DFT results

## Mg₃S₂Se (Cm)
r2SCAN results
hole eff. mass (directional harmonic avg.): 0.707 m_0

## InGaSe₂ (Pmm2)
LDA results
hole eff. mass (directional harmonic avg.): 0.163 m_0

## B₄P₃Sb (I4̄2m)
r2SCAN results
hole eff. mass (directional harmonic avg.): 0.264 m_0

## Al₃Ga₅C₆ (Pm)
PBEsol+D3(BJ) results
hole eff. mass (directional harmonic avg.): 0.468 m_0

## Al₂Se₂S (P1)
HLE16 results
hole eff. mass (directional harmonic avg.): 1.494 m_0

## Ge₅Si (C2/m)
PBEsol results
remark: doubtful: the gap is so narrow that the bands may be inverted
hole eff. mass (directional harmonic avg.): 0.053 m_0

## NbVO₅ (P2₁/m)
r2SCAN+D3(BJ) results
remark: doubtful
hole eff. mass (directional harmonic avg.): 2.224 m_0

## Zn₃Cd₅SeTe₇ (Pmm2)
PBEsol results
hole eff. mass (directional harmonic avg.): 0.149 m_0
median of the energy distribution of optical transitions: 4.176 eV
energy relative to the composition-weighted average of Zn₈SeTe₇ and Cd₈SeTe₇ in their Pmm2 forms: 9.118 meV per atom

## HfSn₄S₉Se (Cm)
SG4 results
remark: doubtful
hole eff. mass (directional harmonic avg.): 0.432 m_0

## Pb₂Bi₂AsPO₁₀ (P1)
PBEsol results
hole eff. mass (directional harmonic avg.): 2.509 m_0
Voigt–Reuss–Hill shear modulus: 23.39 GPa
Hill-averaged Young's modulus: 58.17 GPa
ω_max(Γ) of the simulation cell: 982.1 cm^-1
energy relative to the composition-weighted average of PbBiPO₅ and PbBiAsO₅ in their P1̄ forms: 2.995 meV per atom
Voigt-Reuss-Hill Poisson ratio ν_VRH: 0.243

## LuOBr (lutetium oxybromide) (R3̄m)
MS0 results
hole eff. mass (directional harmonic avg.): 2.127 m_0

## BaMg₂N₂O₈ (P3̄)
vdW-DF3-opt2 results
hole eff. mass (directional harmonic avg.): 7.888 m_0